DFT results

Q: What does r2SCAN ΔSCF on r2SCAN+rVV10 geometries give for a surface Pd atom (bonded to 9 Pd, and to 2 C of the adsorbate; 0.4 Å above the adsorbate-free surface's top heavy atom) beside reacted Mo(CO)6 (split into C5MoO5 (on Pd) and CO (on Pd)) on bare (111)-oriented palladium surface (surface concentration Γ = 0.95 nm⁻²) (remark: its lab check passed, but had no case like this; other products may be lower)?
A: The Pd 3d5/2 core-level binding energy relative to EF (calibrated against one experimental peak) is 335.66 eV, the ΔBE(Pd 3d5/2) vs. the substrate peak is 0.58 eV, the initial-state term of ΔEB(Pd 3d5/2) relative to the substrate line is 0.05 eV and the relaxation contribution to the Pd 3d5/2 chemical shift with respect to the substrate peak is 0.53 eV.